DFT results

DFT (PBEsol) predicts that a single SnSe sheet adopting the SnS crystal structure (under +2% uniaxial strain along the zigzag direction, armchair lattice constant fixed, relaxed from a polar initial structure) (remark: not checked against measurements; the polar form is unstable; another form is lower than the polar one) has a valence band maximum with respect to the top-surface vacuum level of -4.239 eV and a conduction band edge E_c relative to the vacuum level on the upper side of -3.655 eV.

HSE06 + transition-state theory with a kT/h prefactor predicts that a Ge dangling bond (backed by three O) near the interface of GeO2 on Ge(001) (3.7 Å into the amorphous GeO2 from interface 2, total charge 0, reaction: Ge-H + H2O → Ge-OH + H2) (remark: one path at one site in one model; the products have a lower arrangement; not checked against measurements) has a log10 of the backward rate constant in s⁻¹, including ZPE correction, at 125 °C of -7.9 and a log10 of the backward rate constant in s⁻¹, including ZPE correction, at 400 °C of 0.8.

DFT (r2SCAN) predicts that an O vacancy (charge +1; the missing O was bonded to 2 Ga and 1 Zn; nearest metals Ga at 1.6 Å, Zn at 1.8 Å, Ga at 2.1 Å, Zn at 3.4 Å and Zn at 3.4 Å) in amorphous Ga-Zn oxide (Ga:Zn = 1:5) (remark: not checked against measurements; a learned potential made the glass; this form is never the stable one in HSE06) has a root-mean-square width of the entire electron spin resonance spectrum arising from indium, gallium and hydrogen hyperfine interactions of 65.1 mT, a residual In, Ga and H hyperfine-induced ESR width without the dominant nucleus (SD of the full spectrum about its centre) of 1.2 mT and a spin participation ratio (as a fraction of a cell of about 150 atoms) of 0.054.

PBE0-D3(BJ)//ωB97X-D3(BJ) gives the gas-phase dissociative ionization e⁻ + Si(GeH3)(OMe)3 → Si(GeH3)(OMe)2⁺ + OCH3 + 2 e⁻ (remark: not checked against measurements) a thermodynamic threshold (T = 0 K) of 10.79 eV.

harmonic transition-state theory on rev-vdW-DF2 predicts that N2H4* → NH2NH* + H* on Ru(0001) already carrying 9.8 × 10¹⁴ NH/cm² (1.02 nm² surface supercell) (remark: this method missed its lab check on clean surfaces' barriers; the layer rearranges into a higher form than its reference, and a lower one may exist) has a 200 °C forward rate constant, log10(k/s⁻¹) of 3.9, a 300 °C forward rate constant, log10(k/s⁻¹) of 5.5, a 400 °C forward rate constant, log10(k/s⁻¹) of 6.7, a log10(k_rev/s⁻¹) at 300 °C, per site at unit coverages of 8.8 and a common logarithm of the reaction probability per surface collision from the gas phase at 300 °C, layer blocking not included of -5.3.

HSE06 on r2SCAN geometries gives a Zn atom (bonded to 4 O; 3.80 Å from the defect) at interstitial H (charge -1; as H on metal; nearest metals Zn at 1.8 Å, In at 1.9 Å, In at 2.8 Å, Ga at 2.8 Å and In at 3.1 Å) in a-InGaZnO4 (low density, 5.24 g/cc) (remark: such values missed their lab check; a learned potential made the glass; usually not the lowest form at this charge) a ⁶⁷Zn C_Q of 26.6 MHz.

r2SCAN+rVV10 predicts that wurtzite-structure AlN containing 8.33 at.% magnesium and 8.33 at.% silicon relative to total cations (stress-free, Al40Mg4Si4N48 SQS supercell, one configuration) has a calculated density of 3.253 g/cm^3, an effective frequency of polar phonons polarised perpendicular to c of 664 cm-1 and an effective polar phonon frequency parallel to c of 613 cm-1.

r2SCAN on HSE06 geometries predicts that Cr substituting for Hf (Cr_Hf) in monoclinic hafnium oxide [P21/c] (charge +1, spin 1/2, about C1 symmetry, nucleus: O with 1 Cr at 2.07 Å and 3 Hf at 2.17 to 2.29 Å, 2.07 Å from the atom with the most spin) (remark: in a test radical the isotropic part was over 25% off the all-electron value) has an isotropic ¹⁷O hyperfine constant A_iso of -1.37 MHz and a ¹⁷O anisotropic HFCC A_aniso (A∥ = A_iso + 2A_aniso) of 3.11 MHz.

r2SCAN+rVV10 predicts that the band of the rock of NH2 bonded to Si (the lower in wavenumber of 2 such; 2 modes per cell) at the reacting site after the step N-H* + SiMe3(NMe2) → N-SiMe2(NMe2)* + CH4 on β-Si3N4(0001) (NH2: 6.0 nm⁻², NH: 6.0 nm⁻²) (1.5 nm² supercell) (remark: such values missed their lab check in r2SCAN+rVV10; the product may have lower forms; less sure, as it couples to atoms that were held) has a harmonic band position averaged over modes with intensities as weights of 864 cm-1 and a harmonic wavenumber after deuteration (H → D) of 651 cm-1.

r2SCAN+rVV10 predicts that the K interstitial (K_i) in zinc-blende indium arsenide [F-43m] has a minimum K–In interatomic distance in charge state +1 of 2.91 Å.

r2SCAN-D4//ωB97X-D3(BJ) gives gaseous TeBr⁺ (triplet, cation of: tellurium monobromide) (remark: the singlet is spin-contaminated, so the true gap is probably about twice this) a ΔE(triplet → singlet) excluding zero-point energy of 0.28 eV.

r2SCAN ΔSCF on r2SCAN+rVV10 geometries predicts that a surface Si atom (bonded to O and 2 C, and to O of the adsorbate; 1.5 Å below the adsorbate-free surface's top heavy atom) beside reacted atomic O (turned into CH3O (with CH3 from the slab, on Si)) on α-cristobalite SiO2(101) with 2.4 OSiMe3 and 2.4 OH per nm² (coverage 0.61 per nm²) (remark: its lab check passed, but had no case like this; one of several forms of this termination; other products may be lower) has a Si 2p3/2 binding energy (referenced to the vacuum level of the adsorbate-free surface, calibrated to one measured line) of 106.64 eV, a silicon 2p3/2 core-electron binding energy shift (ΔCEBE) from the same level in the substrate of -1.20 eV, a Si 2p3/2 core-level shift excluding final-state screening, relative to the same line of the substrate of -1.05 eV and a relaxation contribution to the Si 2p3/2 chemical shift with respect to the substrate peak of -0.15 eV.

ωB97M-V//r2SCAN+rVV10 gives the reaction Si2H6(g) → SiH3* + SiH3* (dissociative adsorption) at the two atoms of one dimer (bare Ge and bare Ge) on otherwise H-covered Si(001)-2×1 (2.36 nm² cell) (remark: not checked against measurements) an energy of adsorption before reaction, with negative values for bound states of -0.54 eV and an E_rxn (product vs. separated reactants) of -2.42 eV.

r2SCAN + defect scattering theory predicts that Ru on Ir's site in IrAl [Pm-3m] (remark: not checked against measurements; may not be converged with the cell's size; spin-orbit coupling would change it) has a residual resistivity per atomic percent in the dilute limit of 0.878 μΩ cm per at.%.

r2SCAN (VASP) predicts that the B_C substitutional defect at a (0001) double Shockley SF (DSSF) with (6,2) stacking in SiC (silicon carbide) [P63mc] (4H polytype, Zhdanov notation read towards the Si face, charge state -1) has a Bader charge on B at the site closest to the fault plane of -2.6 e, a d_min(B–Si) at the site closest to the fault plane of 1.904 Å, a B off-site displacement (site nearest the fault plane) of 0.00 Å, a QTAIM charge of B at a site remote from the fault of -2.6 e, a shortest nearest-neighbour distance d(B–Si) at a site remote from the fault of 1.905 Å and a distance of the B atom from its ideal site in the bulk-like region far from the fault of 0.01 Å.

transition-state theory on RPBE with r2SCAN+rVV10's prefactor predicts that a single Cu adatom at a B step (with a triangular microfacet), with In in every second site of its edge, of Cu(111) (remark: the same calculation in r2SCAN+rVV10 missed its lab check on barriers; the adatom is metastable, as it's lower once it enters or rearranges the surface; the added element's arrangement is assumed; the prefactor is assumed, and may be tenfold off; only a scale, as the barrier is under 3 kT) has a rate constant k(100 °C) per path for descent of the step by the exchange mechanism of 1.5e+11 s⁻¹, a rate constant k(250 °C) per path for descent of the step by the exchange mechanism of 3.2e+11 s⁻¹ and a rate constant k(400 °C) per path for descent of the step by the exchange mechanism of 4.8e+11 s⁻¹.

hybrid DFT (HSE06) gives an Al vacancy defect (Vac_Al) in sapphire (alumina) (total magnetic moment 3 μB for q = +2 and 2 μB for q = +1) (remark: the same atoms are lower as another defect; such values missed their lab check) a Franck–Condon energy E_FC in final charge state +2, from the ground-state geometry of initial charge state +1 of 1.15 eV, a dimensionless Huang–Rhys coupling constant S for the defect relaxing in charge state +2 from its charge +1 geometry of 17, an effective harmonic phonon energy of the q = +2 potential energy curve in the +2/+1 configuration coordinate diagram of 57 meV, a Franck–Condon energy E_FC in final charge state +1, from the ground-state geometry of initial charge state +2 of 1.32 eV, a dimensionless Huang–Rhys coupling constant S for the defect relaxing in charge state +1 from its charge +2 geometry of 18 and an effective harmonic phonon energy of the q = +1 potential energy curve in the +2/+1 configuration coordinate diagram of 64 meV.

transition-state theory on r2SCAN+rVV10 predicts that MoCl5 adsorbed on a full inhibitor layer of pyridine (bound by pyridine → C5H4N* + H*; 3.8 per nm²), less one molecule per cell, on bare C54-TiSi2(001) (1.57 nm² cell, gas at 10 Pa) (remark: not checked against measurements; the slab has a lower form; with estimated vibrations) has a log10 of the equilibrium fractional coverage by the intact molecule at 400 °C, ignoring reactions of 0.0.

DFT (PBEsol) predicts that ZrO2 in the tetragonal P42/nmc phase with 12.5% titanium substitution on the cation sublattice (lattice-matched to the polar phase's (001) plane under 0% biaxial strain, own minimum-energy orientation, cation disorder from a single Zr28Ti4O64 SQS) (remark: not checked against measurements; the tetragonal cell is distorted, and is tetragonal only on average) has a mean high-frequency relative permittivity of 5.66.

transition-state theory on optB88-vdW//r2SCAN+rVV10 predicts that the reaction N-H* + Mo(C6H6)2 → N-Mo(C6H6)(C6H6·H)* on AlN(0001) with 0.75 ML NH2 + 0.25 ML NH3 on the surface Al atoms (10 Pa gas pressure, 1.00 nm² cell) (remark: r2SCAN+rVV10 missed its lab check on sticking probabilities; a lower path may exist; a structure isn't fully relaxed; an upper limit; other bonds change too; the polar slab has an unscreened field; the product can fall back, so it assumes a further step that takes 1 s; with estimated vibrations) has a log10 of the net turnover frequency in s⁻¹ at 150 °C, neglecting competing reactions of -32.8, a log10 of the net turnover frequency in s⁻¹ at 250 °C, neglecting competing reactions of -26.9, a log10 of the net turnover frequency in s⁻¹ at 350 °C, neglecting competing reactions of -24.5 and a log10 of the net turnover frequency in s⁻¹ at 450 °C, neglecting competing reactions of -22.9.

r2SCAN with HSE06 band edges + a polaron self-interaction correction gives Ga substituting for Ti (Ga_Ti) in rutile titanium dioxide (at the chemical-potential limit giving the lowest formation energy, Δμ(Ga) = -3.57 eV, Δμ(Ti) = -7.76 eV (elemental references)) (remark: not checked against measurements) a charge-state 0 formation energy (E_F at the VB maximum) of 1.98 eV.

r2SCAN+rVV10 gives a free-standing (101) slab of monoclinic (P21/c) ZrO2 with 3 cation layers (pristine surface) (remark: not checked against measurements; it may have no barrier to the lower form; only metastable; the k-mesh can miss a band edge) an electron affinity measured from the bulk E_C to the mean of the two surface vacuum levels of 3.42 eV.

rev-vdW-DF2 predicts that gaseous Zn(bipy)(acac)2 (from the crystal with space group P212121, 4 formula units per primitive cell) has a permanent dipole moment of 6.10 D, a Zn-O bond length (avg.) of 2.074 Å and a Zn-N bond length (avg.) of 2.179 Å.

r2SCAN with HSE06 band edges gives Co on Be's site in wurtzite BeO [P63mc] (remark: this method missed its lab check on levels) a zero-phonon line (ZPL) for hole capture at q = -1 of 6.44 eV, an E_rel (h⁺ capture at q = -1) of 1.11 eV, a ⟨ħω⟩ (h⁺ capture, initial q = -1) of 106 meV, a lower-bound estimate of the Huang–Rhys parameter S for hole trapping in charge state -1 of 10.5, a classical barrier height E_b for nonradiative h⁺ capture at q = -1 of 6.38 eV and a FWHM at 300 K of the luminescence from hole capture by a centre of charge -1 of 0.82 eV.

r2SCAN+rVV10 gives the Zn interstitial (Zn_i) in rhombohedral indium monoselenide (remark: the spin is unsure; a lower state may be missing) an unpaired electron number in the q = +2 state of 0.0, an unpaired electron number in the q = +1 state of 1, an unpaired electron number in the q = 0 state of 0.0 and a m_loc(Zn), q = +1, PAW-sphere projection of 0.20 Bohr magnetons.

r2SCAN+rVV10 gives the band of the rock of AsH2 bonded to Ge (mixed with the wag of AsH2 bonded to Ge; one mode per cell) at the reacting site after the step AsH3(g) → AsH2* + H* (at two bonded surface atoms (bare Ge and bare Ge)) on Ge(110) surface with all other sites capped by H (1.4 nm² supercell) (remark: the product may have lower forms) a relative contribution of the named vibration to the band of 79 %.

harmonic transition-state theory on RPBE//rev-vdW-DF2 gives the elementary reaction Ta(CH3C(CH2)CH3)F4* → TaF4* + CH3C(CH2)CH3* on the Al termination of Al3Ta(110) (remark: the barrier may be too low, as DFT didn't follow the whole path) a 200 °C forward rate constant, log10(k/s⁻¹) of 3.9, a 300 °C forward rate constant, log10(k/s⁻¹) of 5.5, a 400 °C forward rate constant, log10(k/s⁻¹) of 6.7 and a log10(k_rev/s⁻¹) at 300 °C, per site at unit coverages of 2.7.

r2SCAN + T-matrix and Boltzmann transport predicts that In substituting for B (In_B) in BN (boron nitride) [F-43m] (neutral point defects, number density 1·10²⁰ cm⁻³) (remark: this method missed its lab check) has a lattice thermal conductivity κ_L at 300 K for a boundary mean free path of 20 nm of 55.4 W m⁻¹ K⁻¹, a lattice thermal conductivity κ_L at 300 K for a boundary mean free path of 100 nm of 132 W m⁻¹ K⁻¹ and a lattice thermal conductivity κ_L at 300 K for a boundary mean free path of 1000 nm of 214 W m⁻¹ K⁻¹.

HSE06 (relaxed in HSE06) gives nitrogen substituting for oxygen in amorphous indium zinc oxide with In:Zn = 1:5 (on a host O site, original nearest neighbours Zn (2.08 Å), Zn (2.08 Å), In (2.20 Å) and In (2.31 Å)) (remark: a learned potential made the glass; not checked against measurements, and a related check on crystals missed; one site in one model) a (0/+) level's depth below the conduction band minimum of 0.62 eV, a (-/0) level's depth below the conduction band minimum of 0.88 eV, a (-/+) level relative to the valence band maximum of 1.38 eV, a (0/+) level relative to the valence band maximum of 1.51 eV and a (-/0) level relative to the valence band maximum of 1.25 eV.

r2SCAN-D4//PBE0-D3(BJ) gives the gas-phase reaction In(OEt) → In(OH) + C2H4 (remark: not checked against measurements) a reaction enthalpy change, ΔH_rxn (298 K) of 61.0 kJ/mol.

r2SCAN-D4//ωB97X-D3(BJ) predicts that electron-impact ion-pair formation from gas-phase IrI(CO)2 producing IrI(CO)⁻ and CO⁺ (remark: not checked against measurements) has a thermodynamic threshold (T = 0 K) of 13.41 eV.

RPBE//r2SCAN+rVV10 gives the reaction MoO2Br2 → MoO2Br* + Br* on clean (111) facet of Pt (1.07 nm² surface unit cell) (remark: r2SCAN+rVV10 missed its lab check on barriers; its electronic state is in doubt) a transition-state energy relative to the separated reactants of 0.81 eV.